First-principles data

According to WC, silver (Ag) (+1.6% strain along [111], no Poisson relaxation) has a basal-plane ρλ of 8.607 10⁻¹⁶ Ω m², a ρ × λ parallel to the c axis of 8.702 10⁻¹⁶ Ω m², a strain-induced change in total energy of 2.450 meV/atom and a uniaxial tensile stress (negative in compression) of 2.983 GPa.
According to r2SCAN-L, Pd in Fm-3m (-0.8% uniaxial strain along [111]) has a basal-plane ρλ of 4.686 10⁻¹⁶ Ω m², a ρ × λ parallel to the c axis of 4.254 10⁻¹⁶ Ω m², a strain-induced change in total energy of 0.321 meV/atom and a uniaxial tensile stress (negative in compression) of -1.346 GPa.
According to PBEsol, TiV2CN2 in #164 has a basal-plane ρλ of 6.440 10⁻¹⁶ Ω m², a ρ × λ parallel to the c axis of 6.389 10⁻¹⁶ Ω m², a Poisson's ratio from the Hill-averaged bulk and shear moduli of 0.235, a longitudinal acoustic velocity (polycrystalline average) of 9.996 km/s, a speed of sound (shear waves, polycrystal) of 5.883 km/s and a Debye temperature from elastic constants of 939.5 K.
According to PBEsol, La3In2Si in #164 has a basal-plane ρλ of 29.18 10⁻¹⁶ Ω m², a ρ × λ parallel to the c axis of 25.57 10⁻¹⁶ Ω m², a Poisson's ratio from the Hill-averaged bulk and shear moduli of 0.346, a longitudinal acoustic velocity (polycrystalline average) of 3.531 km/s, a speed of sound (shear waves, polycrystal) of 1.712 km/s and a Debye temperature from elastic constants of 189.7 K.
According to r2SCAN+rVV10, NiAgCu2 in I-4m2 has a basal-plane ρλ of 8.928 10⁻¹⁶ Ω m² and a ρ × λ parallel to the c axis of 7.925 10⁻¹⁶ Ω m².
According to r2SCAN, TaCuNi in #194 (fixed TaIrNi cell) has a basal-plane ρλ of 13.20 10⁻¹⁶ Ω m² and a ρ × λ parallel to the c axis of 6.340 10⁻¹⁶ Ω m².
At the r2SCAN level, TiIrCo2 in #123 shows a basal-plane ρλ of 8.752 10⁻¹⁶ Ω m² and a ρ × λ parallel to the c axis of 6.407 10⁻¹⁶ Ω m².
According to r2SCAN, WRu2Zn in #123 has a basal-plane ρλ of 9.478 10⁻¹⁶ Ω m² and a ρ × λ parallel to the c axis of 57.50 10⁻¹⁶ Ω m².
According to r2SCAN, Cu3Al in I4/mmm has a basal-plane ρλ of 7.302 10⁻¹⁶ Ω m² and a ρ × λ parallel to the c axis of 7.286 10⁻¹⁶ Ω m².
According to PBEsol, LaPtCu4 in #187 has a basal-plane ρλ of 20.36 10⁻¹⁶ Ω m², a ρ × λ parallel to the c axis of 9.784 10⁻¹⁶ Ω m², a Poisson's ratio from the Hill-averaged bulk and shear moduli of 0.353, a longitudinal acoustic velocity (polycrystalline average) of 4.295 km/s, a speed of sound (shear waves, polycrystal) of 2.049 km/s and a Debye temperature from elastic constants of 273.4 K.
According to PBEsol, LaIr2B2N in #139 has a basal-plane ρλ of 20.93 10⁻¹⁶ Ω m², a ρ × λ parallel to the c axis of 22.80 10⁻¹⁶ Ω m², a Poisson's ratio from the Hill-averaged bulk and shear moduli of 0.320, a longitudinal acoustic velocity (polycrystalline average) of 5.547 km/s, a speed of sound (shear waves, polycrystal) of 2.852 km/s and a Debye temperature from elastic constants of 409.0 K.
According to r2SCAN, AuCu3 in #139 has a basal-plane ρλ of 8.469 10⁻¹⁶ Ω m² and a ρ × λ parallel to the c axis of 7.428 10⁻¹⁶ Ω m².
At the r2SCAN level, Hf2TaIn in #123 shows a basal-plane ρλ of 10.11 10⁻¹⁶ Ω m² and a ρ × λ parallel to the c axis of 20.67 10⁻¹⁶ Ω m².
At the r2SCAN level, ScPd2Ag in #123 (fixed ScPd2Cu cell) shows a basal-plane ρλ of 41.41 10⁻¹⁶ Ω m² and a ρ × λ parallel to the c axis of 50.14 10⁻¹⁶ Ω m².
According to PBEsol, TiHf2CN2 in #107 has a basal-plane ρλ of 8.630 10⁻¹⁶ Ω m², a ρ × λ parallel to the c axis of 12.77 10⁻¹⁶ Ω m², a Poisson's ratio from the Hill-averaged bulk and shear moduli of 0.213, a longitudinal acoustic velocity (polycrystalline average) of 6.859 km/s, a speed of sound (shear waves, polycrystal) of 4.141 km/s and a Debye temperature from elastic constants of 611.5 K.
According to PBEsol, NbV2Au3 in #123 has a basal-plane ρλ of 5.354 10⁻¹⁶ Ω m², a ρ × λ parallel to the c axis of 14.66 10⁻¹⁶ Ω m², a Poisson's ratio from the Hill-averaged bulk and shear moduli of 0.339, a longitudinal acoustic velocity (polycrystalline average) of 4.606 km/s, a speed of sound (shear waves, polycrystal) of 2.274 km/s and a Debye temperature from elastic constants of 304.4 K.
According to PBEsol, CoNiSn4 in #123 has a basal-plane ρλ of 14.49 10⁻¹⁶ Ω m², a ρ × λ parallel to the c axis of 17.30 10⁻¹⁶ Ω m², a Poisson's ratio from the Hill-averaged bulk and shear moduli of 0.303, a longitudinal acoustic velocity (polycrystalline average) of 4.384 km/s, a speed of sound (shear waves, polycrystal) of 2.329 km/s and a Debye temperature from elastic constants of 288.7 K.
According to WC, Pt in Fm-3m (+1% uniaxial strain along [111]) has a basal-plane ρλ of 3.429 10⁻¹⁶ Ω m² and a ρ × λ parallel to the c axis of 3.625 10⁻¹⁶ Ω m².
According to r2SCAN, YZrC2 in #123 has a basal-plane ρλ of 9.724 10⁻¹⁶ Ω m² and a ρ × λ parallel to the c axis of 9.867 10⁻¹⁶ Ω m².
According to PBEsol, SiAs in I4mm has a basal-plane ρλ of 7.933 10⁻¹⁶ Ω m² and a ρ × λ parallel to the c axis of 55.08 10⁻¹⁶ Ω m².
At the r2SCAN+rVV10 level, AlHfZn in #107 (fixed MgHfZn cell) shows a basal-plane ρλ of 11.39 10⁻¹⁶ Ω m² and a ρ × λ parallel to the c axis of 14.27 10⁻¹⁶ Ω m².
At the r2SCAN level, CuRh2 in #139 shows a basal-plane ρλ of 5.291 10⁻¹⁶ Ω m² and a ρ × λ parallel to the c axis of 5.404 10⁻¹⁶ Ω m².
At the r2SCAN level, SnCu in #166 shows a basal-plane ρλ of 6.723 10⁻¹⁶ Ω m², a ρ × λ parallel to the c axis of 11.19 10⁻¹⁶ Ω m² and a relative energy vs. the P63/mmc polymorph of 201.2 meV/atom.
According to r2SCAN, Ca3Ag in #187 (fixed Ca3Mg cell) has a basal-plane ρλ of 19.75 10⁻¹⁶ Ω m² and a ρ × λ parallel to the c axis of 14.53 10⁻¹⁶ Ω m².
At the PBEsol level, YCuNiGe2 in #119 shows a basal-plane ρλ of 15.28 10⁻¹⁶ Ω m², a ρ × λ parallel to the c axis of 8.439 10⁻¹⁶ Ω m², a Poisson's ratio from the Hill-averaged bulk and shear moduli of 0.302, a longitudinal acoustic velocity (polycrystalline average) of 5.179 km/s, a speed of sound (shear waves, polycrystal) of 2.758 km/s and a Debye temperature from elastic constants of 364.5 K.
According to PBEsol, Ru2Ni in #139 (fixed Ru2Pt cell) has a basal-plane ρλ of 4.735 10⁻¹⁶ Ω m² and a ρ × λ parallel to the c axis of 8.290 10⁻¹⁶ Ω m².
According to vdW-DF-cx, Ti2Ag in #139 has a basal-plane ρλ of 18.01 10⁻¹⁶ Ω m² and a ρ × λ parallel to the c axis of 10.20 10⁻¹⁶ Ω m².
According to r2SCAN, TiCu2Ga in #123 has a basal-plane ρλ of 10.07 10⁻¹⁶ Ω m², a ρ × λ parallel to the c axis of 4.990 10⁻¹⁶ Ω m² and a relative energy vs. the Fm-3m polymorph of 105.2 meV/atom.
According to PBEsol, Hf2CoZnGe2 in P3m1 has a basal-plane ρλ of 17.32 10⁻¹⁶ Ω m², a ρ × λ parallel to the c axis of 26.39 10⁻¹⁶ Ω m², a Poisson's ratio from the Hill-averaged bulk and shear moduli of 0.286, a longitudinal acoustic velocity (polycrystalline average) of 4.704 km/s, a speed of sound (shear waves, polycrystal) of 2.575 km/s and a Debye temperature from elastic constants of 341.7 K.
According to PBEsol, MoNiSn in #194 (fixed NbNiSn cell) has a basal-plane ρλ of 11.42 10⁻¹⁶ Ω m² and a ρ × λ parallel to the c axis of 8.955 10⁻¹⁶ Ω m².
At the PBEsol level, NbCo2B2 in #139 shows a basal-plane ρλ of 9.234 10⁻¹⁶ Ω m², a ρ × λ parallel to the c axis of 5.002 10⁻¹⁶ Ω m², a Poisson's ratio from the Hill-averaged bulk and shear moduli of 0.243, a longitudinal acoustic velocity (polycrystalline average) of 8.247 km/s, a speed of sound (shear waves, polycrystal) of 4.805 km/s and a Debye temperature from elastic constants of 750.7 K.
According to r2SCAN, InZr2Ti in #123 has a basal-plane ρλ of 10.66 10⁻¹⁶ Ω m² and a ρ × λ parallel to the c axis of 16.33 10⁻¹⁶ Ω m².